CrWMo$_2$O$_{12}$ in #1
functional: DFT-PBEsol
formation energy: -1.94 eV/atom

HfZr$_2$CN$_2$ in #156, P replacing N (P$_{N}$) (next to 3 Hf and 3 Zr), 1/8 substitution
functional: MACE-MPA-0 (machine-learned potential)
substitution energy: 2.31 eV

GaAlO3 in Cm, Pb substituting for Al (4-fold site), 25% Pb
functional: DFT-PBEsol
a-axis length: 12.33 angstrom
length of lattice vector b: 3.072 angstrom
lattice constant c: 5.877 angstrom
⟨d⟩ from the doped site to its 4 NNs: 2.136 angstrom
relative change in volume per atom: 8.049 %

MoAg in #11
functional: r2SCAN+SOC
computed electronic band gap: 0.00 eV

ordered Cs$_{0.25}$Rb$_{0.75}$F in #221
functional: DFT-r2SCAN
volume per atom: 23.7 Å³ per atom

Ga$_3$Sc$_2$AlPN$_5$ in #143
functional: MACE-MPA-0 (machine-learned potential)
bulk elastic modulus: 102 GPa

Ta$_2$NbGe$_6$ in #21, W replacing Ta (W$_{Ta}$), 1/8 substitution
functional: DFT-r2SCAN
substitution energy: 1.18 eV

ordered In$_{0.5}$Sc$_{0.5}$N in #156, (11$\bar{2}$0) surface, thickness t = 7.1 Å
functional: DFT-PBE
ionization potential (IP): 4.63 eV

ordered Mg$_{0.5}$Zn$_{0.5}$O in #156, (11$\bar{2}$0) surface, thickness t = 6.5 Å
functional: DFT-PBEsol
ionization potential (IP): 5.81 eV

ordered Si$_{0.125}$Ge$_{0.875}$ in #146
functional: Tersoff (force field)
volume per atom: 20.6 Å³ per atom

Fe$_3$Co$_5$Pt$_2$ in #123
functional: MACE-MPA-0 (machine-learned potential)
formation energy: -0.05 eV/atom

ordered Cd$_{0.5}$Zn$_{0.5}$Se$_{0.25}$S$_{0.75}$ in #42
functional: PET-OMat-S+D3(BJ) (machine-learned potential)
formation energy: -0.72 eV/atom

I-Cu$_2$WS$_4$ in #121
functional: HSE03
computed minimum direct band gap: 2.472 eV

zinc-blende InSb in #216, Fe replacing In (Fe$_{In}$), 1/16 substitution
functional: PBEsol+U
remark: doubtful: the moment doesn't fit the electron count, so bands are partly filled on this k-mesh
total magnetic moment per cell: 4.735 Bohr magnetons
maximum local spin moment: 3.716 Bohr magnetons

zinc-blende SiC, As replacing C (As$_{C}$), 1/27 substitution
functional: DFT-PBEsol
a-axis length: 4.397 angstrom
⟨d⟩ from the doped site to its 4 NNs: 2.199 angstrom
relative change in volume per atom: 2.628 %

ordered W$_{0.5}$Mo$_{0.5}$S$_{0.5}$Se$_{1.5}$ in #31, two-dimensional (2D) nanosheet, 1 ML
functional: r2SCAN+D3(BJ)
energy of cleavage: 0.45 J/m^2

CuBiSCl$_2$ in #63, (100) surface, thickness t = 4.0 Å
functional: DFT-PBE
⟨d$_{NN}$⟩: 2.468 angstrom
film thickness measured between the outermost atomic centers: 3.485 angstrom
shortest interatomic distance d$_{min}$: 2.203 angstrom

ordered Ge$_{0.5}$Si$_{0.5}$O$_2$ in #4, (001) surface, thickness t = 21.1 Å
functional: DFT-PBEsol
electron affinity: 5.24 eV

In$_3$Ga$_2$AlN$_6$ in #156, neutral In vacancy (V$_{In}$) (site 1 of 3), 36-atom simulation cell, with respect to the elemental phases
functional: DFT-PBE
E$_{form}$: 5.47 eV

NbSe$_2$ in #194, two-dimensional (2D) nanosheet, 4-layer-thick film
functional: DFT-r2SCAN
mean density of states in a window of roughly ±0.2 eV centred on E$_F$: 0.837 states/eV per atom

TlInBi$_2$ in #51, (100) surface, thickness t = 9.7 Å
functional: DFT-r2SCAN
remark: doubtful
mean density of states in a window of roughly ±0.2 eV centred on E$_F$: 0.368 states/eV per atom

TaNbO5 in C2/m, neutral O vacancy (site 3 of 4), 28-atom cell
functional: LAK
computed widest gap in the density of states around E$_F$: 3.518 eV
computed energy gap between occupied and unoccupied states: 0.000 eV

TiMoN in #109, (110) surface, thickness t = 4.4 Å
functional: optB88-vdW
computed electronic band gap: 0.00 eV

In2AlPAs2 in Cm, (010) surface, 8.4 Å film
functional: PBEsol+D3(BJ)
ionization potential (IP): 5.15 eV